Calculated properties

Q: What does r²SCAN give for Ca diffusing by the vacancy mechanism in cubic Al3Sc [Pm-3m] (on Al's site, paired with a vacancy of Al)?
A: The Bader atomic charge of calcium in the transition-state configuration is 1.10 e, the transition-state calcium magnetic moment is 0 μB, the relaxation volume at the saddle point is 20.2 Å3, the minimum Ca-Al distance at the transition state is 2.96 Å and the minimum Ca-Sc distance at the transition state is 2.98 Å.